DFT results

Crystal, Space group, Case, Method, Result, measured
Ra2YBiO6, C2/m, -, r²SCANh+SOC, calculated bandgap energy 3.49 eV, -
Zn3Hg2S5, No. 160, +2% uniaxial strain along [11-20], PBE0, calculated minimum vertical band gap 2.201 eV; ΔE vs. the undeformed cell 1.813 meV atom⁻¹; uniaxial tensile stress (negative in compression) 1.308 GPa, -
chalcopyrite ZnSnAs2, I-42d, -1.6% uniaxial strain along [001], evGW0@r²SCAN, calculated bandgap energy 0.62 eV, "unstrained ZnSnAs2 (chalcopyrite, I-42d): band gap = 0.73 eV (300 K)"
HgMg3S2SeTe, No. 8, -, HISS, calculated bandgap energy 1.99 eV, -
CsKAgSb, P21/m, -2.4% biaxial strain in the (001) plane, HSE06, wavenumber of the lowest-lying optical phonon at the Brillouin zone centre (negative if imaginary) 41.45 cm⁻¹, -
CdCu2GeSe3Te, No. 8, +0.5% uniaxial strain along [010], r2SCAN, wavenumber of the lowest-lying optical phonon at the Brillouin zone centre (negative if imaginary) 45.48 cm⁻¹, -
YHfCu2, P4/mmm, on the lattice of YHfZn2, HSE06, electronic density of states near the Fermi level (within about 0.2 eV) 0.693 states/eV per atom; mean magnitude of the group velocity on the Fermi surface 3.880 10⁵ m/s, -
CoIrV, No. 194, +1.5% biaxial strain in the (0001) plane, MACE-MPA-0 (machine-learned potential), ΔE vs. the undeformed cell 9.028 meV atom⁻¹; average of the two in-plane principal stresses (tension taken as positive) 7.443 GPa, -